Simulation summary

transition-state theory on optB88-vdW//r2SCAN+rVV10 predicts that the reaction [C6H6N]* + WF6 → F* + [C6H6N]WF5 at a full inhibitor layer of aniline (bound by aniline → C6H6N* + ½ H2; 4.5 per nm²) on bare TiN(100) slab (A = 1.78 nm², P = 10 Pa) (remark: not checked against measurements; from a constrained structure, not a true saddle; in the adsorbed product the ligand only bridges to the surface; other bonds change too; the top may be a constrained point on the way into the layer; with estimated vibrations) has a base-10 logarithm of the per-site net rate in s⁻¹ at 250 °C, assuming no competing reactions of -11.8, a base-10 logarithm of the per-site net rate in s⁻¹ at 400 °C, assuming no competing reactions of -9.1 and a base-10 logarithm of the per-site net rate in s⁻¹ at 550 °C, assuming no competing reactions of -7.3.

PBEsol gives the band of the Ge-H stretch of GeH bonded to Ge and two Si (one mode per cell) at the reacting site after the step Si2H6(g) → Si2H5* + H* (at two bonded surface atoms (bare Ge and bare Ge)) on otherwise hydrogen-covered silicon (110) face (slab model with a cell area of 1.3 nm²) (remark: the product may have lower forms) a harmonic vibrational frequency of 1997 1/cm.

r2SCAN with semicore states predicts that an O atom (bonded to 1 In, 1 Ga and 1 Zn at 1.85 to 2.19 Å) in amorphous phase of In-Ga-Zn-O with 2:1:2 cation stoichiometry (quenched, defect-free, sample ID 3) (remark: such values missed their lab check; a learned potential made the glass) has a ¹⁷O quadrupolar coupling constant C_Q of 4.30 MHz.

r2SCAN gives an In atom (bonded to 6 O; to 5 O without the defect; 2.66 Å from the defect) at interstitial H (charge -1; as a hydroxyl; nearest metals Ga at 2.4 Å, In at 2.7 Å, In at 2.8 Å, Ga at 3.1 Å and Zn at 3.4 Å) in amorphous phase of In-Ga-Zn-O with 1:3:2 cation stoichiometry (remark: not checked against measurements; a learned potential made the glass; metals trap two of the electrons, and in HSE06 such forms are almost never as stable as charge +1; without the cell's charged background, about 0.2 eV higher per unit of positive charge; with the core hole its sign may differ) an initial-state In 1s core-level binding energy shift relative to the In average in the defect-free film of -0.43 eV and an In 1s BE shift (initial state only, same atom, defective minus pristine) of -0.24 eV.

a collision-limit estimate on CCSD(T)//PBE0-D3(BJ) gives the gas-phase reaction TiCl3(hmds) → TiCl3 + hmds (hmds: bis(trimethylsilyl)amido) (remark: not checked against measurements) a log10 of an upper bound on the high-pressure rate constant in s⁻¹ at 200 °C of -21.6, a log10 of an upper bound on the high-pressure rate constant in s⁻¹ at 300 °C of -14.2 and a log10 of an upper bound on the high-pressure rate constant in s⁻¹ at 400 °C of -9.0.

r2SCAN+rVV10 gives the (-111) surface of monoclinic HfO2, bare at first, after ligand exchange of 5.3 O per nm² at a ratio of 2 Cl per O (in-plane supercell area: 1.31 nm2) (remark: a rebuilt layer, which a real surface needn't reach) a slab VBM vs. vacuum of -8.26 eV and a lowest empty electronic level of the slab, measured from vacuum of -4.70 eV.

ωB97M-V//ωB97X-D3(BJ) predicts that the gas-phase reaction e + InHCl → InCl + H⁺ + 2e (remark: not checked against measurements) has a thermodynamic threshold (T = 0 K) of 14.26 eV.

HSE06 gives ordinary Al–O bond in the vicinity of the interface of amorphous Al2O3 on amorphous InGaZn4O7 (1.3 Å into the amorphous Al2O3 from interface 2, total charge 0, reaction: Al-O + H2 → Al-H + H-O) (remark: one path at one site in one model; more than one step, with one saddle converged; not checked against measurements) a ΔETS vs. neutral site + H2(g) of 2.88 eV.

harmonic transition-state theory on r2SCAN+rVV10//rev-vdW-DF2 predicts that *RuCl2(CO)3 + *B → *RuCl(CO)3 + *BCl on Ru(0001) (remark: the same calculation in rev-vdW-DF2 missed its lab check on barriers) has a 200 °C forward rate constant per site at unit coverages, log10(k/s⁻¹) of 4.6, a 300 °C forward rate constant per site at unit coverages, log10(k/s⁻¹) of 5.9, a 400 °C forward rate constant per site at unit coverages, log10(k/s⁻¹) of 6.8 and a log10 of the backward rate constant in site⁻¹ s⁻¹ at 300 °C and unit coverages of 2.3.

RPBE on r2SCAN+rVV10 geometries gives a metal–ferroelectric–metal stack (P4mm BaTiO3 (001) film, TiN (001) electrodes, short-circuited) (16 cation planes thick, ending in TiO2 below and BaO above, rock-salt TiN strained to fit the film, abrupt single-domain model) (remark: not checked against measurements; the electrode is strained by up to 6.1%; carriers spilled into the film in r2SCAN+rVV10, so barriers and fields reflect a pinned band edge, not the interface; rough, as the potential in the film isn't linear; such voltages were far off in lab checks, mostly with the wrong sign) a V_built-in (top-electrode minus bottom-electrode electron barrier, zero electric displacement) of -0.29 V.

LAK on r2SCAN geometries gives an O atom (bonded to 2 In and 2 Ga; 3.29 Å from the defect) at an O vacancy holding one H (charge -1; as H on metal; the missing O was bonded to 3 In and 1 Ga; nearest metals Ga at 1.7 Å, In at 1.8 Å, In at 2.5 Å, Ga at 3.6 Å and Ga at 3.7 Å) in amorphous In-Ga mixed oxide with a molar In-to-Ga ratio of 1:1 (remark: such values missed their lab check; a learned potential made the glass; metals trap two of the electrons, and in HSE06 such forms are almost never as stable as charge +1) a ¹⁷O quadrupolar coupling constant C_Q of 2.30 MHz.

r2SCAN+rVV10 gives the reaction BuPO3H2 → O2P(OH)Bu* + H* (by O-H scission; BuPO3H2 = butylphosphonic acid) on amorphous MoO3 with 4.1 OH per nm² (a model of molybdenum's native oxide) (1.46 nm² cell) (remark: not checked against measurements; one patch of a glass that a learned potential made; the path is probably at a poor site) a ΔE_rxn (separated reactants → adsorbed products) of -1.46 eV.

HSE06 on r2SCAN geometries predicts that substitutional Si_(1−x)Ga_x (Fd-3m, x = 3.12%, [Ga] = 1.5×10²¹ cm⁻³) (neutral dopants in a periodic supercell, undoped r2SCAN lattice parameters, without SOC) (remark: this method missed its lab check) has a calculated band gap change of the undoped host at the same hole concentration in a jellium background of 0.004 eV, an optical mass m_opt with the acceptors replaced by host atoms and jellium at the same hole count of 0.393 m₀ and an unscreened intraband plasma energy ħω_p of the undoped host cell charged with an equal number of holes in jellium of 2.33 eV.

r2SCAN+rVV10 with HSE06 band edges gives the point defect As_B in h-BN (space group P6_3/mmc) a zero-phonon transition energy for electron capture by the q = +1 defect of 4.65 eV, a relaxation energy E_rel (electron capture, initial charge +1) of 0.72 eV, an average phonon energy for electron capture in charge state +1 of 94 meV, a lower bound on the HR factor for electron capture at charge +1 of 7.7, a classical barrier for nonradiative electron capture in the +1 charge state of 5.34 eV and a PL band width W(300 K) for electron capture by the +1 state of 0.63 eV.

B2GP-PLYP-D3(BJ)//ωB97X-D3(BJ) predicts that the gas-phase dissociative ionization e⁻ + Ir(CO)2(NO) → Ir(CO)(NO)⁺ + CO + 2 e⁻ (remark: not checked against measurements; spin-contaminated) has a thermodynamic threshold (T = 0 K) of 10.88 eV.

harmonic transition-state theory on RPBE//rev-vdW-DF2 predicts that *N2H4 + *I → *NH2NH + *HI on Mo(321) has a 200 °C forward rate constant per site at unit coverages, log10(k/s⁻¹) of -5.0, a 300 °C forward rate constant per site at unit coverages, log10(k/s⁻¹) of -1.9, a 400 °C forward rate constant per site at unit coverages, log10(k/s⁻¹) of 0.4 and a log10 of the backward rate constant in site⁻¹ s⁻¹ at 300 °C and unit coverages of 9.5.